Computed values

Formula & System & Method & Remark & Distance from Cl to the nearest surface Pd atom [angstrom] & d$_{max}$(Cl–Pd) to the surface [angstrom] & z − z(top heavy atom of the adsorbate-free surface) [angstrom] \\
\hline
clean Pd(111) & Cl atom (bonded to 3 Pd of the surface) of reacted ClF3 (split into Cl (on Pd) and 3 × F (on Pd)), adsorbed at an areal density of 0.95/nm² & r²SCAN+rVV10 & other products may be lower & 2.40 & 2.43 & 1.8 \\